Simulation summary

When the recoil ejection of H from the surface of Si(111), with one H on each top Si atom, then modified (added HCl: 2.6 per nm²) (kick along the outward normal to the H atom, which has 1 H-Si bond to the surface and lies 0.70 Å below the highest atom, 1.15 nm² cell at 0 K, one trajectory after a recoil of 3.776 eV) is calculated with r2SCAN molecular dynamics, the maximum attractive force on the departing H atom is 3.03 eV/Å, the H height change z − z0 at the peak restoring force is 0.53 Å, the off-normal flight angle at the point of H escape is 16 degrees, the kinetic energy of H parallel to the surface at the moment of escape is 0.02 eV, the lattice kinetic energy as the departing H atom clears the slab is 0.05 eV and the largest slab-atom displacement at the moment the ejected H comes clear is 0.17 Å.
We ran harmonic transition-state theory on optB88-vdW//rev-vdW-DF2 on the reaction Ti(cyclo[CCHCHCHCH])(CH3)2(Cp)* → Ti(CH3)2(Cp)* + cyclo[CCHCHCHCH]* on Si-terminated C54-TiSi2(111) (remark: the same calculation in rev-vdW-DF2 missed its lab check on barriers; the path may rise further; only an estimate, as no saddle converged) and found that its decadic logarithm of the forward rate coefficient in s⁻¹ at 200 °C is 3.7, its decadic logarithm of the forward rate coefficient in s⁻¹ at 300 °C is 5.3 and its decadic logarithm of the forward rate coefficient in s⁻¹ at 400 °C is 6.4.
We ran harmonic transition-state theory on rev-vdW-DF2 on the reaction Ta((CH3)3CN)(N(CH3)2)3* + H* → Ta((CH3)3CN)(N(CH3)2)2* + HN(CH3)2* on Al-terminated Al3Ta(110) (remark: this method missed its lab check on barriers) and found that its base-10 logarithm of the per-site forward rate constant in s⁻¹ at 200 °C and unit coverages is 3.0, its base-10 logarithm of the per-site forward rate constant in s⁻¹ at 300 °C and unit coverages is 5.0, its base-10 logarithm of the per-site forward rate constant in s⁻¹ at 400 °C and unit coverages is 6.5 and its log10 kb (s⁻¹ per site, unit coverages) at 300 °C is -1.4.
When a Ga atom (bonded to 5 O; 3.98 Å from the defect) at interstitial H (charge +1; as a hydroxyl; nearest metals Zn at 2.5 Å, In at 2.6 Å, Zn at 2.6 Å, In at 2.8 Å and In at 3.0 Å) in amorphous InGaZnO4 of low density (4.75 g/cm³) is calculated with r2SCAN meta-GGA (remark: not checked against measurements; a learned potential made the glass; without the cell's charged background, about 0.2 eV higher per unit of positive charge; with the core hole its sign may differ), the initial-state contribution to the Ga 1s binding energy shift from the average over Ga atoms in the defect-free film is 0.04 eV and the initial-state Ga 1s core-level binding energy shift relative to the same atom in the defect-free structure is 0.02 eV.
We ran HSE06 on r2SCAN geometries on a Zn atom (bonded to 4 O at 1.89 to 2.12 Å) in amorphous In-Ga-Zn oxide (In:Ga:Zn = 4:2:3) (defect-free, quenched sample 3) (remark: such values missed their lab check; a learned potential made the glass) and found that its zinc-67 quadrupolar coupling C_Q is -28.0 MHz.
When dissociative electron capture by gaseous SbH2Cl to give SbHCl⁻ and atomic hydrogen is calculated with CCSD(T)//ωB97X-D3(BJ) (remark: not checked against measurements), the thermochemical onset at 0 K is 1.04 eV.
We ran PBEsol + harmonic transition-state theory on rescaled r2SCAN geometries and vibrations on interstitial O diffusion in HfN (space group Fm-3m) (exposed to O2 at 1 bar, extrapolated from infinite dilution, ignoring compound formation) (remark: not checked against measurements) and found that its log10 P (permeability in atoms/m/s, T = 400 °C) is 1.7 and its log10 P (permeability in atoms/m/s, T = 800 °C) is 7.9.
We ran DD-RSH-CAM on substitutional Sb on the In site in bixbyite In2O3 (space group Ia-3) (lattice site of multiplicity 8 and Wyckoff letter a, bonded to 6 O, bond lengths averaging 2.18 Å) (remark: a further charge may be stable) and found that its maximum stable charge state is 2 e and its lower end of the stable charge-state range is 0.00 e.
When gaseous nPrSH (name: 1-propanethiol) is calculated with PBE0-D3(BJ)//ωB97X-D3(BJ), the first vertical ionization energy is 9.05 eV and the first adiabatic ionization energy is 8.95 eV.
We ran harmonic transition-state theory on optB88-vdW//rev-vdW-DF2 on the reaction SiHCl3* → SiHCl2* + Cl* on Ni/Si-terminated NiSi(111) (remark: the same calculation in rev-vdW-DF2 missed its lab check on barriers; a lower path, on which other bonds change too, may exist) and found that its decadic logarithm of the forward rate coefficient in s⁻¹ at 200 °C is 4.9, its decadic logarithm of the forward rate coefficient in s⁻¹ at 300 °C is 6.2, its decadic logarithm of the forward rate coefficient in s⁻¹ at 400 °C is 7.1, its log10 kb (s⁻¹ per site, unit coverages) at 300 °C is -5.6 and its base-10 logarithm of the reactive sticking coefficient at 300 °C is -5.7.
We ran transition-state theory on rev-vdW-DF2//r2SCAN+rVV10 on the reaction SiMe3(NHSiMe3) → hmds* + H* (by N-H scission, opening one of the surface's Si-O bonds; SiMe3(NHSiMe3) = hexamethyldisilazane) on amorphous SiO2 with 4.1 OH per 100 Å² of surface (supercell area 1.45 nm², p_gas = 10 Pa) (remark: this method missed its lab check on sticking probabilities; one patch of a glass that a learned potential made; the adsorbed and transition states count from slightly different forms of the surface; the slab has a lower form; with estimated vibrations) and found that its log10 of the forward rate constant from the adsorbed state (s⁻¹) at 250 °C is -0.9.
When wurtzite ZnO with Li on 4.17% of the cation sites and Sc on 4.17% of the cation sites (stress-free, one quasi-random Zn44Li2Sc2O48 cell) is calculated with r2SCAN meta-GGA (remark: not checked against measurements), the ε11^S (static, ⊥ c) is 8.69 and the clamped static relative permittivity along the c axis is 9.78.